Computed values

[DFT-HSE06] wurtzite gallium nitride [P63mc], Ga-on-N antisite defect (Ga_N), charge +1, spin 3/2, about C3v symmetry, nucleus: N with 4 Ga at 1.92 to 1.96 Å, 3.26 Å from the atom with the most spin, mean of 9 alike: nitrogen-14 hyperfine interaction tensor eigenvalue closest to zero = 3.97 MHz, ¹⁴N principal hyperfine coupling constant (middle by magnitude) = 3.98 MHz, A(¹⁴N) principal value (largest in magnitude) = 7.85 MHz, core polarisation term of the ¹⁴N isotropic HFCC = -1.14 MHz
[DFT-HSE06] β-silicon nitride, Sb substituting for Si (Sb_Si), charge 0, spin 1/2, about Cs symmetry, nucleus: N with 2 Si at 1.67 to 1.70 Å and 1 Sb at 2.03 Å, 2.03 Å from the atom with the most spin, mean of 2 alike (remark: this charge is never the stable one): nitrogen-14 hyperfine interaction tensor eigenvalue closest to zero = 63.0 MHz, ¹⁴N principal hyperfine coupling constant (middle by magnitude) = 63.1 MHz, A(¹⁴N) principal value (largest in magnitude) = 96.7 MHz, core polarisation term of the ¹⁴N isotropic HFCC = -10.2 MHz
[DFT-HSE06] w-aluminum nitride, Si substituting for N (Si_N), charge 0, spin 1/2, about C1 symmetry, nucleus: N with 4 Al at 1.88 to 1.91 Å, 3.13 Å from the atom with the most spin, mean of 2 alike: nitrogen-14 hyperfine interaction tensor eigenvalue closest to zero = 9.77 MHz, ¹⁴N principal hyperfine coupling constant (middle by magnitude) = 9.82 MHz, A(¹⁴N) principal value (largest in magnitude) = 21.2 MHz, core polarisation term of the ¹⁴N isotropic HFCC = -3.62 MHz
[DFT-HSE06] Si2N2O [Cmc21], vacancy of N, charge 0, spin 1/2, about C1 symmetry, nucleus: N with 3 Si at 1.71 to 1.72 Å, 4.67 Å from the atom with the most spin (remark: a lower, rearranged state exists; the state is in doubt): nitrogen-14 hyperfine interaction tensor eigenvalue closest to zero = 10.2 MHz, ¹⁴N principal hyperfine coupling constant (middle by magnitude) = 10.4 MHz, A(¹⁴N) principal value (largest in magnitude) = 18.5 MHz, core polarisation term of the ¹⁴N isotropic HFCC = -2.43 MHz
[DFT-HSE06] h-boron nitride [P63/mmc], C substituting for N (C_N), at the measured lattice, charge 0, spin 1/2, about D3h symmetry, nucleus: N with 3 B at 1.44 to 1.45 Å, 4.35 Å from the atom with the most spin, mean of 3 alike: nitrogen-14 hyperfine interaction tensor eigenvalue closest to zero = 0.06 MHz, ¹⁴N principal hyperfine coupling constant (middle by magnitude) = -0.10 MHz, A(¹⁴N) principal value (largest in magnitude) = 1.06 MHz, core polarisation term of the ¹⁴N isotropic HFCC = -0.40 MHz